DFT results

## a parallel bilayer of H-MoTe2 midway between AbA BcB and AbA CaC stacking, under a vertical pressure of 0.5 GPa, sites lettered from the bottom, anions in capitals
optB86b-vdW results
remark: not checked against measurements; sensitive to the choice of valence shells
energy (enthalpy) relative to AbA BcB stacking: 27.08 meV per unit cell
interlayer spacing between the facing atomic planes: 3.515 Å